Simulation summary

reaction Co(tmeda)Cl2* → Co(CH3N(CH2)CH2CH2N(CH3)CH3)Cl2* + H* on Si-terminated CoSi2(111) precovered with 6.1 I per nm², 1.49 nm² cell, tmeda: tetramethylethylenediamine
functional: RPBE//rev-vdW-DF2
remark: an adsorbed state may be short-lived; the layer rearranges into a higher form than its reference, and a lower one may exist; the search may have missed a lower arrangement of the layer; the barrier may be too low, as DFT didn't follow the whole path; the reactant is unbound in this method, so this means little
E_TS − E_IS, with the adsorbed reactant as initial state: 2.55 eV

reaction Mo(PhMe)2* → Mo(cyclo[C(CH2)CHCHCHCHCH])(PhMe)* + H* on Mo(110) precovered with 9.1 NH per nm², 1.75 nm² cell
functional: rev-vdW-DF2
remark: this method missed its lab check on clean surfaces' barriers; the layer has a lower arrangement that the search missed; the barrier may be too high, as the path starts above the reactants' lowest state; the layer rearranges into a higher form than its reference, and a lower one may exist
E_TS − E_IS, with the adsorbed reactant as initial state: 0.84 eV
change in transition-state energy from the clean surface, with both energies relative to the gas: 1.61 eV

the reaction AlH3(N(CH3)3)* → AlH3* + N(CH3)3* on Ru(0001) precovered with 1.3 hfac per nm², 1.59 nm² cell, hfac: hexafluoroacetylacetonate
functional: RPBE//rev-vdW-DF2
remark: it may split as it lands
E_TS − E_IS, with the adsorbed reactant as initial state: 2.03 eV

dissociation of adsorbed HCOOH into adsorbed HCOO and H on the Rh(211) surface precovered with 1.7 MeCp ligands per nm², 1.78 nm² cell
functional: RPBE//rev-vdW-DF2
remark: the layer has a lower arrangement that the search missed
E_TS − E_IS, with the adsorbed reactant as initial state: 0.24 eV
reverse activation barrier from the separately adsorbed products: 1.30 eV

Al(CH3)2Cl(ad) → Al(CH3)2(ad) + Cl(ad) on Al/Sc-terminated Al3Sc(111) precovered with N(CH3)2 at 4.3 × 10¹⁴ cm⁻², 1.16 nm² cell
functional: optB88-vdW//rev-vdW-DF2
remark: the same calculation in rev-vdW-DF2 missed its lab check on clean surfaces' barriers; the surface itself rearranges; the layer rearranges into a higher form than its reference, and a lower one may exist; an adsorbed state may be short-lived; the barrier may be far too high, as the path may not begin at the reactant's lowest pose; a lower path, on which other bonds change too, may exist
E_TS − E_IS, with the adsorbed reactant as initial state: 1.38 eV

reaction Al(iPr-amd)(C2H5)* → Al(iPr-amd)* + C2H5* on Al/Cu-terminated θ-CuAl2(101), iPr-amd: N,N'-diisopropylacetamidinate
functional: rev-vdW-DF2
remark: this method missed its lab check
E_TS − E_IS, with the adsorbed reactant as initial state: 0.86 eV

surface reaction SiH4_ad → SiH3_ad + H_ad on Si-terminated MoSi2(112) (tetragonal phase) in the presence of 16.9 coadsorbed F per nm², 1.24 nm² cell
functional: r2SCAN+rVV10//rev-vdW-DF2
remark: the same calculation in rev-vdW-DF2 missed its lab check on clean surfaces' barriers; the surface itself rearranges; the layer has a lower arrangement that the search missed; the layer rearranges into a higher form than its reference, and a lower one may exist; may include a further rebuilding of the surface
E_TS − E_IS, with the adsorbed reactant as initial state: 1.61 eV

reaction Ir(MeCp)(chd)* → Ir(MeCp)* + chd* on Ir(211) precovered with 1.6 (MeCp) per nm², 1.82 nm² cell, chd: 1,3-cyclohexadiene
functional: r2SCAN+rVV10//rev-vdW-DF2
remark: the same calculation in rev-vdW-DF2 missed its lab check on clean surfaces' barriers; an adsorbate's ring lies on the surface, and has nearly left its metal
E_TS − E_IS, with the adsorbed reactant as initial state: 1.31 eV

surface reaction CCCC(CF)O* → CCCC(C)O* + F* over η2-CuAl(001) (Al/Cu termination, b < c < a setting)
functional: RPBE//rev-vdW-DF2
remark: the surface itself rearranges
E_TS − E_IS, with the adsorbed reactant as initial state: 0.43 eV

the reaction Hf(CH3)(Cp)* → Hf(CH3)* + (Cp)* on Si-terminated HfSi(210) (axes b < c < a)
functional: optB88-vdW//rev-vdW-DF2
remark: the same calculation in rev-vdW-DF2 missed its lab check; the saddle has no imaginary mode on a rigid slab; the barrier may be too low, as DFT didn't follow the whole path; a much lower path may exist; DFT didn't follow the whole path
E_TS − E_IS, with the adsorbed reactant as initial state: 2.18 eV

reaction (Cp)* → CHCHCHCHCH* on Al-terminated NiAl(100)
functional: r2SCAN+rVV10//rev-vdW-DF2
remark: the same calculation in rev-vdW-DF2 missed its lab check
E_TS − E_IS, with the adsorbed reactant as initial state: 1.66 eV

reaction Ni(CH2CHCH)(Cp)* → Ni(Cp)* + CH2CHCH* on Ni/Si-terminated NiSi(010) (axes b < a < c)
functional: RPBE//rev-vdW-DF2
remark: an adsorbate's ring lies on the surface, and has nearly left its metal
E_TS − E_IS, with the adsorbed reactant as initial state: 0.51 eV

the reaction Hf(NH3)(Cp)* → Hf(NH3)* + (Cp)* on Hf/N-terminated HfN(100)
functional: optB88-vdW//rev-vdW-DF2
remark: the same calculation in rev-vdW-DF2 missed its lab check; only an estimate, as no saddle converged
E_TS − E_IS, with the adsorbed reactant as initial state: 1.75 eV

reaction Ta((CH3)3CN)(HN(CH3)2)(N(CH3)2)(NH)* → Ta((CH3)3CN)(N(CH3)2)(NH)* + HN(CH3)2* on N-terminated ε-TaN(10-11)
functional: RPBE//rev-vdW-DF2
remark: only an estimate, as no saddle converged
E_TS − E_IS, with the adsorbed reactant as initial state: 0.52 eV

the reaction (Cp)* → CHCHCHCHCH* on Al/Ru-terminated RuAl(110)
functional: optB88-vdW//rev-vdW-DF2
remark: the same calculation in rev-vdW-DF2 missed its lab check
E_TS − E_IS, with the adsorbed reactant as initial state: 0.93 eV

IrCl(CO)3(ad) → Ir(CO)3(ad) + Cl(ad) on Al/Ir-terminated IrAl(110) precovered with CH3 at 5.9 × 10¹⁴ cm⁻², 1.02 nm² cell
functional: optB88-vdW//rev-vdW-DF2
remark: the same calculation in rev-vdW-DF2 missed its lab check on clean surfaces' barriers; the saddle has no imaginary mode on a rigid slab
E_TS − E_IS, with the adsorbed reactant as initial state: 0.32 eV
TS energy vs. gas-phase reactant: -2.17 eV